Crystal	Symmetry	System	Method	Remark	Result
zinc blende gallium phosphide	-	nitrogen interstitial (Nᵢ), with the pure elements as reservoirs	rev-vdW-DF2 with HSE06 band edges	a lower state may be missing; not checked against measurements	formation energy with Fermi level in mid gap 2.48 eV; most stable charge with Fermi level in mid gap 0.00 e
antipolar orthorhombic (Pbca) ZrO2 with Zn on 9.38% of the cation sites and compensating vacancies on 4.69% of the O sites	-	stress-free, one quasi-random Zr29Zn3O61 cell	PBEsol	not checked against measurements	shortest edge of the pseudocubic cell 5.038 Å; middle edge of the pseudocubic cell 5.092 Å; longest edge of the pseudocubic cell 5.195 Å
gas-phase dissociative ionization e⁻ + Ga(EtCp) → Ga + EtCp⁺ + 2 e⁻	-	-	ωB97M-V//ωB97X-D3(BJ)	not checked against measurements; a ground state's spin is unsure	thermochemical threshold energy at 0 K 11.44 eV
the reaction Al(CH3CH(CH2)CH3)2Cl* → Al(CH3CH(CH2)CH3)2* + Cl* on Al-terminated θ-CuAl2(001)	-	-	RPBE//rev-vdW-DF2	this method puts whole depositions too far uphill	reaction energy (each species adsorbed separately) 0.11 eV
IrH(CO)₄ → Ir(CO)₄ + H (gas phase)	-	-	r²SCAN-D4//ωB97X-D3(BJ)	not checked against measurements	bond dissociation energy at 0 K 3.03 eV
single adatom of Co on the Ta(110) substrate capped with one pseudomorphic W layer	-	-	r²SCAN+rVV10	this method missed its lab check on metal adatoms; the added element's arrangement is assumed	adsorption energy from the free atom (negative if bound) -4.432 eV
amorphous indium gallium zinc oxide with an atomic ratio of In:Ga:Zn = 2:2:1	-	Ga atom (bonded to 6 O; 3.34 Å from the defect) at interstitial H (charge -1; as a hydroxyl; nearest metals Zn at 2.4 Å, In at 2.7 Å, In at 2.8 Å, Ga at 2.9 Å and In at 3.1 Å)	LAK on r²SCAN geometries	such values missed their lab check; a learned potential made the glass; metals trap two of the electrons, and in HSE06 such forms are almost never as stable as charge +1	quadrupole coupling C_Q of ⁷¹Ga 6.6 MHz
beta-Si3N4	P63/m	Cr on Si's site, in its lowest form at each charge	HSE06	the supercell may bias an open shell's anisotropy; not checked against measurements	lowest principal value of the elastic dipole (positive if it expands the crystal) (charge -2, Fermi level at the valence band top) 12.6 eV; middle principal value of the elastic dipole (positive if it expands the crystal) (charge -2, Fermi level at the valence band top) 21.2 eV; highest principal value of the elastic dipole (positive if it expands the crystal) (charge -2, Fermi level at the valence band top) 21.3 eV
CoSi2	-	open step along [11-2] on the (111) surface, fluorite structure, unreconstructed, terrace ending in a whole Si-Co-Si layer, one layer high, from the vicinal (153) surface with terraces 5.6 Å wide, lowest-energy edge termination in PBEsol at midway chemical potentials, whose least coordinated atom is Si with 5 neighbours, with 1 more Si atom per period than the crystal and its terraces would have	r²SCAN+rVV10 on rescaled PBEsol geometries	such dipoles came out smaller than the few measured ones	step dipole moment per period (positive if it lowers the work function) 0.321 D
O-site F dopant in low-density a-InGaZnO₄ (5.24 g/cc)	-	at an O site originally bonded to Zn at 2.00 Å, In at 2.04 Å, In at 2.05 Å, Fermi level at the conduction band minimum, against ½F2 and ½O2	DD-PBE0	a learned potential made the glass; not checked against measurements; one site in one model	formation energy (charge +1) -0.57 eV; formation energy (charge -1) -0.51 eV
MoO(OH)* + H* → MoO* + H₂O* on the Mo/N-terminated β-Mo₂N(001) surface	-	-	optB88-vdW//rev-vdW-DF2	this method puts whole depositions too far uphill	reaction energy (each species adsorbed separately) 1.97 eV
AlN(101̄0), starting from the clean surface, with 1.1 N per nm² each exchanged for 3 Br	-	0.93 nm² cell	RPBE//r²SCAN+rVV10	-	shift of the vacuum level from the unmodified surface (against the potential deep in the slab) 0.97 eV
Au(111) with a terrace F coverage of 3.4 nm⁻²	-	etch step *AuF2 + *F → AuF3(g) (the Au is an adatom, and takes F from the terrace), 1.16 nm² cell	transition-state theory on r²SCAN+rVV10	not checked against measurements; a higher saddle may lie on the way; the products lie above the transition state	log10 of the rate constant of crossing the barrier in s⁻¹ (25 °C) -2.3; log10 of the rate constant of crossing the barrier in s⁻¹ (250 °C) 3.8; log10 of the rate constant of crossing the barrier in s⁻¹ (600 °C) 7.1
isolated neutral He–Li atom pair	-	lowest electronic state found, relative to the separate atoms	scalar-relativistic r²SCAN	not checked against measurements	interaction energy (0.6 Å apart) 22.66 eV; interaction energy (0.7 Å apart) 14.04 eV; interaction energy (0.8 Å apart) 8.736 eV; interaction energy (0.9 Å apart) 5.467 eV; interaction energy (1 Å apart) 3.457 eV; interaction energy (1.1 Å apart) 2.225 eV
amorphous Ga-Zn oxide (Ga:Zn = 1:5)	-	O atom (bonded to 1 Ga and 3 Zn; 2.80 Å from the defect) at an O vacancy holding one H (charge -1; as H on metal; the missing O was bonded to 1 Ga and 3 Zn; nearest metals Zn at 1.4 Å, Zn at 1.9 Å, Zn at 2.0 Å, Ga at 2.3 Å and Zn at 3.3 Å)	LAK on r²SCAN geometries	such values missed their lab check; a learned potential made the glass; it may ionize in a larger cell; metals trap two of the electrons, and in HSE06 such forms are almost never as stable as charge +1	quadrupole coupling C_Q of ¹⁷O 2.26 MHz
gas-phase reaction Bi(NEtMe)3 + NH3 → Bi(NH2)(NEtMe)2 + HNEtMe	-	-	r²SCAN-D4//PBE0-D3(BJ)	not checked against measurements	reaction enthalpy at 298 K 3.5 kJ/mol
reaction Ru(Me-amd)* → Ru* + Me-amd* on Ru(10-11)	-	Me-amd: N,N'-dimethylacetamidinate	harmonic transition-state theory on r²SCAN+rVV10//rev-vdW-DF2	the same calculation in rev-vdW-DF2 missed its lab check on barriers	log10 of the forward rate constant in s⁻¹ (200 °C) 8.1; log10 of the forward rate constant in s⁻¹ (300 °C) 9.1; log10 of the forward rate constant in s⁻¹ (400 °C) 9.8; log10 of the backward rate constant in s⁻¹ (300 °C, per site at unit coverages) 6.2
amorphous oxide of Ga and Zn in the atomic ratio 1:1	-	H atom (of a hydroxyl; nearest O at 1.008 and 1.51 Å; its O has Ga at 1.90 Å (which has 3 O), Zn at 1.96 Å (4 O)) at interstitial H (charge -1; as a hydroxyl; nearest metals Ga at 2.2 Å, Ga at 2.4 Å, Zn at 2.4 Å, Zn at 2.6 Å and Zn at 2.7 Å)	r2SCAN	such values missed their lab check, which had only other elements; a learned potential made the glass; metals trap two of the electrons, and in HSE06 such forms are almost never as stable as charge +1; includes a lasting rearrangement of the glass	quadrupole coupling C_Q of ²H 0.176 MHz; field-gradient asymmetry η 0.07
substrate-free (001) film of beta-Ga₂O₃ (C2/m) made up of 6 cationic layers	-	indexed on a 12.2 × 3.0 × 5.8 Å cell, bare	r²SCAN+rVV10	not checked against measurements	surface stress along the cell's 3.04 Å edge (positive if tensile) 0.17 N/m; surface stress perpendicular to the cell's 3.04 Å edge (positive if tensile) 2.14 N/m; magnitude of the shear surface stress along the cell's 3.04 Å edge 0.01 N/m
Ge- and Ti-codoped o-ZrO₂ (Pca2₁), Ge at 3.12% and Ti at 3.12% of the cation sublattice	-	stress-free, one quasi-random Zr30GeTiO64 cell	HSE06	not checked against measurements	calculated band gap (counting any defect levels) 4.84 eV
oxygen interstitial (O_i) in amorphous In-Ga oxide with In:Ga = 1:1	-	charge -1, with O bonded to Ga at 1.91 Å, Ga at 1.92 Å, In at 2.46 Å	r2SCAN	a learned potential made the glass	Bader charge of that O -1.00 e
otherwise H-terminated 4H-SiC(112̄0)	-	reaction SiF4(g) → SiF3* + F* (dissociative adsorption; SiF3 goes to the C atom and F to the Si atom) at two bonded surface atoms (bare Si and bare C), 1.07 nm² cell	ωB97M-V//r²SCAN+rVV10	not checked against measurements	adsorption energy before reaction (negative if bound) -0.40 eV; reaction energy (from the separated reactants to the product) -2.92 eV
α-cristobalite SiO2(101) with 4.9 single silanols per nm²	-	reaction O-MoCl4* + NH3 → O-MoCl3(NH2)* + HCl (co-reactant's ligand exchange; following O-H* + MoCl5 → O-MoCl4* + HCl; the grafted Mo is bonded to one O of the surface), 1.63 nm² cell	transition-state theory on HSE06-D3(BJ)//r²SCAN+rVV10 with a CCSD(T) cluster correction	r2SCAN+rVV10 missed its lab check on barriers; the products lie above the transition state	log10 of the rate of crossing the barrier in s⁻¹ (from the gas at 1 Torr, per free site, 400 °C) 3.7; log10 of the rate constant of crossing the barrier in s⁻¹ (from the adsorbed state, 100 °C) -2.7; log10 of the rate constant of crossing the barrier in s⁻¹ (from the adsorbed state, 200 °C) 0.8; log10 of the rate constant of crossing the barrier in s⁻¹ (from the adsorbed state, 300 °C) 3.1; log10 of the rate constant of crossing the barrier in s⁻¹ (from the adsorbed state, 400 °C) 4.7
amorphous indium gallium zinc oxide with an atomic ratio of In:Ga:Zn = 1:2:1	-	O atom (bonded to 1 In and 2 Ga; 1.95 Å from the defect) at interstitial H (charge +1; as a hydroxyl; nearest metals Zn at 2.3 Å, Ga at 2.5 Å, In at 2.7 Å, Zn at 2.8 Å and Ga at 3.0 Å)	r2SCAN	not checked against measurements; a learned potential made the glass; includes a lasting rearrangement of the glass; without the cell's charged background, about 0.2 eV higher per unit of positive charge; with the core hole its sign may differ	initial-state O 1s binding-energy shift (relative to its element's mean in the defect-free film) 0.42 eV; initial-state O 1s binding-energy shift (relative to the same atom without the defect) 0.07 eV
amorphous oxide of In and Zn in the atomic ratio 5:1	-	In atom (bonded to 5 O; 2.68 Å from the defect) at interstitial H (charge -1; as H on metal; nearest metals In at 1.8 Å, In at 2.6 Å, In at 2.7 Å, In at 3.0 Å and In at 3.1 Å)	HSE06 on r²SCAN geometries	such values missed their lab check, which had only other elements; a learned potential made the glass; usually not the lowest form at this charge	quadrupole coupling C_Q of ¹¹⁵In 323 MHz
Hf(CH3)Cp adsorbed on Si-terminated HfSi(210) (axes b < c < a)	-	-	optB88-vdW//rev-vdW-DF2	the same calculation in rev-vdW-DF2 missed its lab check	formation energy (against Hf(s), CH4(g) and H2(g)) 3.86 eV
gaseous FeCpH(CO)⁻	-	doublet, anion of: carbonyl(cyclopentadienyl)hydridoiron	B2GP-PLYP-D3(BJ)//ωB97X-D3(BJ)	spin-contaminated	electronic energy of the quartet relative to the doublet 1.09 eV
isolated neutral Br–Hg atom pair	-	lowest electronic state found, spin-unrestricted	scalar-relativistic r²SCAN	-	expectation value of S² (2.4 Å apart) 0.76
I2 adsorbate on γ-phase TiAl(110) with Al termination	-	-	rev-vdW-DF2	this method missed its lab check	adsorption energy (negative if bound) -1.29 eV; formation energy (against HI(g) and H2(g)) -1.27 eV
amorphous In-Ga-Zn oxide (In:Ga:Zn = 2:1:2)	-	In atom (bonded to 6 O at 2.13 to 2.46 Å), defect-free, quenched sample 1	LAK on r²SCAN geometries	such values missed their lab check, which had only other elements; a learned potential made the glass	quadrupole coupling C_Q of ¹¹⁵In 121 MHz
fluorinated m-ZrO₂(1̄11) with 18.0 F/nm²	-	ligand transfer F* + TiCl4 → Cl* + TiFCl3, which hands Cl to a top Zr atom (originally bonded to 5 F and 3 O), 1.33 nm² cell	rev-vdW-DF2//r²SCAN+rVV10	not checked against measurements; the starting site has a lower form; the surface is metastable, as it has a lower form	adsorption energy before reaction (negative if bound) -0.51 eV; reaction energy (from the separated reactants to the adsorbed products, before desorption) -0.17 eV; reaction energy (from the separated reactants to the separated products, in the surface's lowest form found) 0.19 eV
extra Cl atom at the dangling bond of a Si atom bound to three C atoms near the interface of SiO₂ on the (0001) and (000-1) faces of 4H-SiC	-	0.8 Å into the 4H-SiC from interface 1, the Si face, (0001), of 4H-SiC against SiO2	r2SCAN	one site in one model; shallow levels aren't counted; a lower structure may be missing	stable charge across the gap of 4H-SiC 0.00 e